Simulation summary

GGA-PBE gives B20 osmium monosilicide(001) surface (7.2 Å thick) an average nearest-neighbour interatomic distance of 2.394 Å, a z_max − z_min of the slab's atomic positions of 5.607 Å and a minimum nearest-neighbour distance of 2.347 Å.